## an extra K atom in amorphous Ti42C17N41, relaxed from the largest voids, mean over sites
r2SCAN results
remark: a learned potential made the glass
q_Bader(K) at the energy minimum: 0.70 e
Bader volume of K at its equilibrium site: 14.7 Å3
local magnetic moment of K in the relaxed position: 0.0 μ_B
dNN of K at its relaxed site: 2.48 Å

## potassium interstitial in amorphous MgAl2O4, charge +1, mean over cells' lowest sites
r2SCAN results
remark: a learned potential made the glass
Bader charge of K: 0.82 e
N↑ − N↓: 0 μ_B